Simulation summary

## wurtzite GaN doped with 16.7% Lu on the cation sites, (0001) film at +3% biaxial strain, one quasi-random Ga40Lu8N48 cell, lowest unconstrained path found for polarization reversal in 48 formula units
DFT-r2SCAN results
remark: not checked against measurements
polarisation switching barrier: 77.1 meV per formula unit